Simulation summary

L10 HgPd, substitutional Au impurity at the Pd site, x_Au = 10% by r2SCAN -> density of states within about 0.4 eV of the Fermi level 0.295 states/eV per atom